Calculated properties

At the HSE06-D3(BJ)//r2SCAN+rVV10 level, an inhibitor layer of aniline (bound by aniline → C6H6N* + H*, opening a bond of the surface) on methylated amorphous SiO2 (a model of SiOCH), with 2.8 Si-CH3 and 1.4 OH per nm² (1.45 nm² cell) (remark: r2SCAN+rVV10 missed its lab check on layers' densities and losses; one patch of a glass that a learned potential made; sensitive to the site; the slab may have a lower form; this layer may not form) shows a saturation density of molecules, until sites are exhausted or further molecules bind over 0.8 eV more weakly than the first of 3.4 molecules per nm².